The band of the O-H stretch of hydrogen-bonded OH bonded to two Al and Hf (one mode per cell) at the reacting site after the step O-H* + O-Hf(OH)3* → (O)2Hf(OH)2* + H2O (earlier: HfCl4 binds at O-H and loses Cl as HCl, then H2O replaces the grafted group's Cl with OH, releasing HCl (three times)) on hydroxylated α-Al2O3(0001) surface with 15.3 bridging OH groups per nm² (A_cell = 1.4 nm²) was studied in DFT-PBEsol (remark: not checked against measurements; the product may have lower forms; rough, from few k-points), where its per-cell infrared absorption intensity summed over x and y in the surface plane equals 980 km/mol.
The band of the antisymmetric Ga-Cl stretch of Cl bonded to Ga (one mode per cell) at the reacting site after the step GaCl3(g) → GaCl2* + Cl* (at two bonded surface atoms (bare Si and bare Si)) on otherwise H-terminated Si(110) (A_cell = 1.3 nm²) was studied in DFT-PBEsol (remark: the product may have lower forms), where its ω_harm equals 399 cm⁻¹.
thermal ALD of Mo on Mo(110) from MoCl5, then NH3, then H2 (doses: 10 Pa for 2 s then 100 Pa for 10 s then 100 Pa for 10 s, with 5 s purges) was studied in a mean-field microkinetic model on optB88-vdW//rev-vdW-DF2 (worse than guessing on published processes) (remark: this model missed its lab check; no growth of Mo, with solid Mo2N favoured; that may be false, as this functional puts deposition too far uphill), where its net areal density of Mo atoms added per cycle at 400 °C equals 0.071 atoms/nm².
Within RPBE//r2SCAN+rVV10, the ligand transfer F* + Sn(acac)2 → acac* + SnF(acac), which hands acac to a top Sc atom (originally bonded to 5 F) on ScF3(100) at its fivefold site (1.62 nm² cell) (remark: not checked against measurements) is found to have an energy change from the separated reactants to the products as adsorbed, desorption not included of 0.00 eV and an energy of reaction from isolated reactants to desorbed products, with the surface in its most stable structure found of -0.72 eV.
Within LAK on r2SCAN geometries, an O atom (bonded to 1 In and 3 Zn; 2.88 Å from the defect) at an O vacancy (charge +2; the missing O was bonded to 1 In and 3 Zn; nearest metals Zn at 2.3 Å, In at 2.3 Å, Zn at 2.6 Å, Zn at 2.7 Å and Zn at 2.7 Å) in amorphous In-Zn oxide (In:Zn = 1:3) (remark: such values missed their lab check; a learned potential made the glass) is found to have a NQCC C_Q for ¹⁷O of 1.68 MHz.
Within harmonic transition-state theory on rev-vdW-DF2, the reaction Co(acac)3* → Co(acac)2* + acac* on Co/Si-terminated CoSi(100) precovered with 2.6 CH3 per nm² (1.56 nm² cell, acac: acetylacetonate) (remark: this method missed its lab check on clean surfaces' barriers; the surface itself rearranges; DFT didn't follow the whole path; an earlier saddle may be higher; may be too fast, as any rise to the separated fragments isn't counted) is found to have a log10(kf/s⁻¹) at 200 °C of 0.7, a log10(kf/s⁻¹) at 300 °C of 2.7 and a log10(kf/s⁻¹) at 400 °C of 4.1.
Al_Zr–N_O in ordered Hf0.5Zr0.5O2 [Pc] (C1-symmetry defect of charge +3 at a 3-fold coordinated oxygen site, polar orthorhombic structure with alternating (001) layers of hafnium and zirconium) was studied in PBEsol at r2SCAN's lattice, where its mean N–O distance (defect N to 2 O neighbours) equals 1.348 Å and its mean Al–O distance (defect Al to 3 O neighbours) equals 1.836 Å.
F_i migration in vanadium monocarbide [Fm-3m] (stable configuration: substitutional F on the C sublattice plus the ejected C atom) was studied in RPBE + harmonic transition-state theory on rescaled r2SCAN geometries and vibrations (remark: not checked against measurements; run without spin, though r2SCAN would give the crystal moments; the small cell strains the saddle, raising its energy; a lower path may have been missed; most of the impurity would be trapped at vacancies, so a measured diffusivity would be lower), where its log10 diffusivity (m²/s, T = 100 °C) equals -53.6, its log10 diffusivity (m²/s, T = 400 °C) equals -32.5, its log10 diffusivity (m²/s, T = 800 °C) equals -22.7, its effective activation energy of diffusivity, −kB d(ln D)/d(1/T), at 400 °C equals 3.51 eV and its log10 D0 (D0 in m²/s, T = 400 °C) equals -6.2.
Within DFT (r2SCAN), the bound He–vacancy pair, with the vacancy on the Si site, in iridium monosilicide [Pnma] (He coordination: 6 Ir + 2 Si) (remark: rough, from a coarse k-mesh) is found to have a trace of the relaxation volume tensor of 0.1 Å^3.
Within rev-vdW-DF2, CH3C(CH2)NH2 adsorbed on Al/Cu-terminated θ-CuAl2(101) (remark: this method missed its lab check) is found to have an adsorption energy E_ads (negative = bound) of -0.96 eV and a formation energy referenced to gas-phase CH4, NH3 and H2 of 2.28 eV.
Within RPBE//rev-vdW-DF2, Hf(cyclo[CCHCHCHCH])Cp adsorbed on Si-terminated HfSi(210) (axes b < c < a) (remark: the same calculation in rev-vdW-DF2 missed its lab check) is found to have an energy of formation from Hf(s), CH4(g) and H2(g) of 11.89 eV.
Within hybrid DFT (HSE06), Nb on Si's site in zinc-blende SiGe [F-43m] (an ordered alloy, charge 0, spin 1/2, about D2d symmetry, nucleus: Si with 4 Ge at 2.40 Å, 3.95 Å from the atom with the most spin, mean of 4 alike) is found to have an integrated spin magnetization in the atom's Voronoi volume of -0.002 electrons and an atomic p spin population ρp (PAW sphere) of -0.001 electrons.
layered hexagonal (held flat) AlN with Ca on 16.7% of the cation sites and Hf on 16.7% of the cation sites (clamped to the wurtzite phase's (0001) plane at +1% biaxial strain, one quasi-random Al32Ca8Hf8N48 cell) was studied in r2SCAN+rVV10, where its V per cation equals 22.05 Å^3, its c/a equals 1.378 and its σin-plane, mean (+ tensile, − compressive) equals -17.9 GPa.
Within hybrid DFT (HSE06), In_Ge–Li_i in germanium (lowest-energy structure taken separately for each charge) is found to have a defect relaxation volume for q = 0 of 17.5 Å^3, a strain derivative of the formation energy in charge state 0 under tensile biaxial strain in the (001) plane of -103 meV/%, a strain sensitivity of the defect formation energy under [110] uniaxial tensile stress, signed minimum over orientations (q = 0) of -57 meV/% and a strain derivative of the defect formation energy for uniaxial stress along [110] (tensile strain positive), charge state 0, maximum over defect orientations of -44 meV/%.
Within ωB97M-V/C-PCM//B3LYP-D4, hydrolysis of the Hf–O bond in the HfO2 cluster model Hf(OH)3-OHf(OH)3 by H2O in aqueous solution (hydrolytic cleavage in neat water with 4 additional explicit waters) (remark: this method missed its lab check; includes the metal's uptake of water; the metal may hold too few waters; forms with a further bridge, which can be much lower, were left out) is found to have a Gibbs free energy of association of the separated reactants into the reactant complex at 25 °C of -164.4 kJ/mol, a transition-state Gibbs energy with respect to the separated reactants (Hf–O scission, 25 °C) of -105.5 kJ/mol and a product-complex free energy at 25 °C, referenced to the free reactants of -137.0 kJ/mol.
B on Si's site next to Sc on Si's site in 4H-SiC [P63mc] (4H polytype, charge 0, C1 symmetry, local vibrational mode: the 3rd highest of 3, mostly of atoms other than the defect's B, in a phonon gap) was studied in DFT (r2SCAN), where its kinetic energy fraction of the mode localized on a C neighbor at 1.84 Å from the defect B equals 0.40, its kinetic energy fraction of the mode localized on a C neighbor at 1.61 Å from the defect B equals 0.13, its kinetic energy fraction of the mode localized on a C neighbor at 1.67 Å from the defect B equals 0.04, its kinetic energy fraction of the mode localized on a C neighbor at 1.68 Å from the defect B equals 0.04 and its KE(defect B)/KE(mode) equals 0.03.
Within PW6B95-D3(BJ)//ωB97X-D3(BJ), the gas-phase oxidative addition Ir(hfac)(CO)2 + NH3 → IrH(hfac)(NH2)(CO)2 (hfac: hexafluoroacetylacetonate) (remark: the same calculation in ωB97M-V missed its lab check on activation energies) is found to have an activation enthalpy ΔH‡ at 298 K for the singlet pathway from isolated reactants of 145.0 kJ/mol.
Within HSE06-D3(BJ)//r2SCAN+rVV10, the etch step (*NH)2(*O)SiF + HF(g) + HF(g) → (*NH)(*O)SiF2 + *NH2 + HF(g) (HF breaking the Si-N back bond, with a second HF as the proton's relay) on amorphous Si2N2O with 1.7 NH2, 3.4 OH and 3.4 NH per nm² (at the Si that starts bonded to F at 1.59, O at 1.64, N at 1.69 and N at 1.71 Å, whose 1.71 Å bond breaks, 1.18 nm² cell) (remark: not checked against measurements; its edge-sharing tetrahedra may be unusually reactive; one patch of a glass that a learned potential made; one site of one small amorphous model; the surface is metastable, as it has a lower form) is found to have a ΔE (separated reactants → separated products) of -1.17 eV, an energy of reaction from infinitely separated reactants to surface-bound products prior to desorption of -1.50 eV and an E_des of the gaseous product of 0.33 eV.
Within rev-vdW-DF2, Cl_ad on the Al-terminated Al3Ta(110) slab already carrying 2.9 I adatoms per nm² (lateral cell area: 1.4 nm²) is found to have a d_min(Cl–Al), adsorbate Cl to surface Al of 2.39 Å.
Within r2SCAN ΔSCF on r2SCAN+rVV10 geometries, a Ti atom (in C7H11NTi; bonded to N and 5 C, and to 2 O of the surface) of the adsorbed product of the step O-H* + O-Ti(C5H5)(NMe2)2* → (O)2Ti(C5H5)(NMe2)* + HNMe2 (earlier: TiCp(NMe2)3 binds at O-H and loses NMe2 as HNMe2) on hydroxylated anatase TiO2(001) at a terminal OH coverage of 4.7 nm⁻² (at a coverage of 0.78/nm²) (remark: its lab check passed, but had no case like this; the real surface's full reconstruction is left out; its calibration, in a metal, may not carry over; the product may have lower forms; less sure for a transition metal in a compound) is found to have a Ti 2p3/2 core ionization energy (relative to the vacuum level of the surface with no adsorbate, calibrated using one experimental peak) of 461.91 eV.
Co(CH2CHCH2)(CO)3* + O* -> Co(CH2CHCH2)(CO)2* + CO2* on Co (0001) was studied in harmonic transition-state theory on rev-vdW-DF2 (remark: this method missed its lab check on barriers; the saddle is only one stage's, and another may be higher; DFT didn't follow the whole path), where its lg(k_rev/s⁻¹) at 300 °C, site-normalised, unit coverages equals 3.6.
Within DFT (r2SCAN), a freestanding 0.84-nm-thick (100)-oriented thin film of palladium monosilicide [Pnma] (12 atomic planes, both surfaces ending in Si 0.97 Å above the adjacent Pd plane as cut) (remark: this method missed its lab check on elements' work functions) is found to have a Φ of 4.88 eV.
Within PBEsol on r2SCAN geometries, Pt_Mo in a-Mo2C (mean of the per-site values) (remark: not checked against measurements; a learned potential made the glass; sites were chosen for an easy hop of the host's atom) is found to have a migration barrier into a neighboring Mo vacancy of 0.76 eV.
Within optB88-vdW on rev-vdW-DF2 geometries, an ordered monolayer of the amine C4H11N (R-NH2 → RNH2*, R = butyl) on bare RuAl(110) (3.99 molecules per nm², 1 per cell) (remark: this kind of calculation missed its lab check; r2SCAN+rVV10's magnetism here may be an artefact; such changes were mostly too negative; noisy by about 0.05 eV) is found to have a work-function modification Δϕ due to the coating of -2.59 eV.